DFT results

| formula | space group | theory | remark | energy of mixing from Na6CdCl8 and Li6CdCl8 in the Fm-3m structure [meV/atom] |
|---|---|---|---|---|
| CdLi5NaCl8 | Immm, no. 71 | LDA | doubtful: it includes the strain energy of another functional's geometry | 8.454 |